{"formula": "Ag3CuNi2Sn2", "sg": "#115", "case": "-1.6% biaxial strain parallel to (001)", "xc": "SevenNet-0 (machine-learned potential)", "energy difference ΔE with respect to the unstrained lattice [meV/atom]": 1.989, "mean in-plane stress (negative in compression) [GPa]": -1.338}
{"formula": "SnGeO4", "sg": "Cmmm", "case": "+1% biaxial strain in the (001) plane", "xc": "rigid-ion Morse (force field)", "energy difference ΔE with respect to the unstrained lattice [meV/atom]": 3.064, "mean in-plane stress (negative in compression) [GPa]": 4.552}
{"formula": "FePI", "sg": "#31", "case": "under uniaxial strain of +1% in the [010] direction", "xc": "DFT-r2SCAN", "energy difference ΔE with respect to the unstrained lattice [meV/atom]": 0.471, "axial stress under uniaxial loading (tensile positive) [GPa]": 0.819}
{"formula": "rock-salt ZnO", "sg": "Fm-3m", "case": "-1% biaxial strain in the (001) plane", "xc": "r²SCAN+D3(BJ)-ATM", "energy difference ΔE with respect to the unstrained lattice [meV/atom]": 1.538, "mean in-plane stress (negative in compression) [GPa]": -2.613}